DFT results

Formula  System  Method  Remark  Mg substitution energy, rocksalt MgO consumed and monoclinic HfO2 produced [eV per Mg]  Vacuum-level offset relative to its undoped value (high-E_vac face minus low-E_vac face, labelled prior to doping) [eV]
freestanding (001)-oriented monoclinic Hf0.5Zr0.5O2 (P21/c) thin film with a thickness of 6 cation layers  alternate Hf and Zr planes, 2×1 cell, no passivation, 1 Mg for Hf and 1 V_O per 53 Å² of cell area, dopants in the topmost cation layer of the face with the lower vacuum level before doping  PBEsol on r2SCAN+rVV10 geometries  not checked against measurements  -0.166  0.58